We ran HSE on Sb at the Si position (SbSi) in zinc-blende GeSi (ordered structure, +1 charge state) and found that its distance from Sb to Ge (the 4 nearest Ge) is 2.60 Å and its stretching force constant between Sb and Ge (the 4 nearest Ge) is 7.2 eV/Å².